Calculated properties

an extra Ir atom in porous organosilicate glass (SiCOH) with two methyl groups to three Si, charge 0, mean over cells' lowest sites by DFT (r2SCAN) (remark: this method missed its lab check; the glass is a bond-switching model) -> distance between Ir and the closest atom 1.69 Å
one extra Ir atom in organosilicate glass (SiCOH) with a 1:1 methyl:Si ratio, charge +1, mean over cells' lowest sites by DFT (r2SCAN) (remark: this method missed its lab check; the glass is a bond-switching model) -> distance between Ir and the closest atom 1.58 Å